Crystal & Symmetry & Case & Functional & Remark & ¹¹⁵In isotropic hyperfine constant [MHz] & b(¹¹⁵In) (A∥ = a + 2b) [MHz] \\
\hline
indium gallium zinc oxide & P2/m & V_Ga, Ga and Zn ordered in rows, charge 0, spin 1/2, about C1 symmetry, nucleus: In with 6 O at 2.15 to 2.22 Å, 3.88 Å from the atom with the most spin & HSE & the state is in doubt; the isotropic part lacks core polarization & -3.50 & 0.31 \\
bixbyite In2O3 & Ia-3 & vacancy of In next to interstitial H, charge -1, spin 1/2, on the In site with 6 O at a mean 2.19 Å, about C1 symmetry, nucleus: In with 6 O at 2.13 to 2.26 Å, 4.77 Å from the atom with the most spin & r²SCAN on HSE06 geometries & this charge is never the stable one; the isotropic part lacks core polarization & -41.4 & 2.01 \\